Simulation summary

HfCu4Zn (F-43m) was studied in PBEsol, where its formation energy per atom equals -0.17 eV per atom.